{"compound": "rhombohedral CsNpCl6 (cesium neptunium chloride)", "space_group": "R-3m", "method": "r2SCAN+U", "⟨q_Bader⟩(Cs) [e]": 0.91, "⟨q_Bader⟩(Np) [e]": 2.41, "⟨q_Bader⟩(Cl) [e]": -0.55}
{"compound": "trigonal CuNiGaF6 (copper nickel gallium fluoride)", "space_group": "P-31c", "method": "r2SCAN+U", "⟨q_Bader⟩(Cu) [e]": 0.89, "⟨q_Bader⟩(Ni) [e]": 1.47, "⟨q_Bader⟩(Ga) [e]": 2.18, "⟨q_Bader⟩(F) [e]": -0.76}
{"compound": "Mg2MnRh3", "space_group": "Cmmm", "method": "r2SCAN", "⟨q_Bader⟩(Mg) [e]": 1.59, "⟨q_Bader⟩(Mn) [e]": 0.78, "⟨q_Bader⟩(Rh) [e]": -1.32}
{"compound": "YTiO3Br", "space_group": "C2/m", "method": "r2SCAN", "⟨q_Bader⟩(Y) [e]": 2.22, "⟨q_Bader⟩(Ti) [e]": 2.34, "⟨q_Bader⟩(O) [e]": -1.27, "⟨q_Bader⟩(Br) [e]": -0.75}
{"compound": "Au8Zn2Sn", "space_group": "C2/m", "method": "r2SCAN", "⟨q_Bader⟩(Au) [e]": -0.28, "⟨q_Bader⟩(Zn) [e]": 0.70, "⟨q_Bader⟩(Sn) [e]": 0.80}
{"compound": "trigonal LiAcPd2Ge2 (lithium actinium palladium germanide)", "space_group": "P-3m1", "method": "r2SCAN", "⟨q_Bader⟩(Li) [e]": 0.86, "⟨q_Bader⟩(Ac) [e]": 1.69, "⟨q_Bader⟩(Pd) [e]": -0.82, "⟨q_Bader⟩(Ge) [e]": -0.45}
{"compound": "rhombohedral K4MgCl6 (potassium magnesium chloride)", "space_group": "R-3c", "method": "r2SCAN+rVV10", "⟨q_Bader⟩(K) [e]": 0.86, "⟨q_Bader⟩(Mg) [e]": 1.74, "⟨q_Bader⟩(Cl) [e]": -0.86}
{"compound": "monoclinic intermetallic YMgAg6", "space_group": "C2/m", "method": "r2SCAN", "⟨q_Bader⟩(Y) [e]": 1.71, "⟨q_Bader⟩(Mg) [e]": 1.57, "⟨q_Bader⟩(Ag) [e]": -0.55}
{"compound": "AuScSnSe3", "space_group": "Pnma", "method": "r2SCAN+rVV10", "⟨q_Bader⟩(Au) [e]": -0.16, "⟨q_Bader⟩(Sc) [e]": 1.80, "⟨q_Bader⟩(Sn) [e]": 1.04, "⟨q_Bader⟩(Se) [e]": -0.89}
{"compound": "orthorhombic Pd2Cu2P (palladium copper phosphide)", "space_group": "Ccc2", "method": "r2SCAN", "⟨q_Bader⟩(Pd) [e]": -0.16, "⟨q_Bader⟩(Cu) [e]": 0.30, "⟨q_Bader⟩(P) [e]": -0.29}
{"compound": "Sr4YMg5", "space_group": "P4/mmm", "method": "r2SCAN", "⟨q_Bader⟩(Sr) [e]": 1.13, "⟨q_Bader⟩(Y) [e]": 0.90, "⟨q_Bader⟩(Mg) [e]": -1.08}
{"compound": "tetragonal intermetallic MgCrIr4Ga2", "space_group": "P4/mmm", "method": "r2SCAN", "⟨q_Bader⟩(Mg) [e]": 1.63, "⟨q_Bader⟩(Cr) [e]": 1.11, "⟨q_Bader⟩(Ir) [e]": -1.08, "⟨q_Bader⟩(Ga) [e]": 0.78}
{"compound": "monoclinic TlAc4I5 (thallium actinium iodide)", "space_group": "C2/m", "method": "r2SCAN+rVV10", "⟨q_Bader⟩(Tl) [e]": -2.40, "⟨q_Bader⟩(Ac) [e]": 1.64, "⟨q_Bader⟩(I) [e]": -0.83}
{"compound": "orthorhombic Ca8Cu3In4N5 (calcium copper indium nitride)", "space_group": "Immm", "method": "r2SCAN", "⟨q_Bader⟩(Ca) [e]": 1.40, "⟨q_Bader⟩(Cu) [e]": 0.13, "⟨q_Bader⟩(In) [e]": -0.67, "⟨q_Bader⟩(N) [e]": -1.78}
{"compound": "tetragonal intermetallic ZrRh2Cu", "space_group": "P4/mmm", "method": "r2SCAN", "⟨q_Bader⟩(Zr) [e]": 1.71, "⟨q_Bader⟩(Rh) [e]": -0.79, "⟨q_Bader⟩(Cu) [e]": -0.12}
{"compound": "monoclinic Cs3InO3 (cesium indium oxide)", "space_group": "P21/c", "method": "r2SCAN+rVV10", "⟨q_Bader⟩(Cs) [e]": 0.80, "⟨q_Bader⟩(In) [e]": 1.67, "⟨q_Bader⟩(O) [e]": -1.35}